First-principles data

Formula, Symmetry, Case, Functional, Remark, Result
cubic MgScPtAu intermetallic, F-43m, -, LDA, -, density of states within about 0.2 eV of the Fermi level 0.472 states/eV per atom; mean Fermi velocity 8.311 10⁵ m/s; shear modulus (Hill average) 40.96 GPa; Young's modulus (Hill average) 111.6 GPa; elastic constant C11 164.6 GPa; elastic constant C12 121.0 GPa
orthorhombic ordered W0.75Mo0.25C, Pmm2, -, HISS+SOC, -, calculated band gap 0.0 eV
Co2Ga3, P-3m1, -, HSE06, without LO-TO splitting, top optical phonon 283 cm⁻¹
trigonal yttrium titanium nitride YTi2N3, P-3m1, -, PBEsol, -, energy of formation -1.8 eV per atom
TaNb2VN4, Pmm2, -, PBEsol, -, volume 10 Å³ per atom
orthorhombic tungsten aluminum oxide WAlO4, Cmmm, -, r²SCAN, -, density of states within about 0.2 eV of the Fermi level 0.159 states/eV per atom
Cd5ZnS4Se2, Pmm2, -, WC, -, volume 25 Å³ per atom
trigonal Hf3S3Se2Te, P3m1, -, LDA, doubtful: it includes the strain energy of another functional's geometry, energy of formation -1.4 eV per atom
tetragonal CuTlGeS4, I-4, -, TASK, -, calculated band gap 1.1 eV
tetragonal PtNi4 intermetallic, I4/m, -1.5% uniaxial deformation along [110], SevenNet-0 (machine-learned potential), -, lowest optical phonon at the zone centre (negative if imaginary) 129.8 cm⁻¹
post-perovskite CaSnO3, -, +1% uniaxial deformation along [100], PBEsol, -, lowest optical phonon at the zone centre (negative if imaginary) 83.99 cm⁻¹; mean electronic relative permittivity 4.368; long-wavelength refractive index (mean over directions) 2.090
tetragonal Ta2CrRu intermetallic, P4/mmm, -, BLYP, -, volume 16 Å³ per atom
NiCd2Zn3O6, R3, -, r²SCAN, -, lowest optical phonon at the zone centre (negative if imaginary) 63.63 cm⁻¹
tetragonal Li2RbPS4, I-42m, -, r2SCAN+SOC, -, mean electron mass 0.64 electron masses
triclinic Rb2ScInI4Br2, P-1, -, LDA, -, volume 38 Å³ per atom
tetragonal sodium silver aluminum sulfide NaAgAl2S4, I-4, -, vdW-DF3-opt2, -, mean electron mass 0.24 electron masses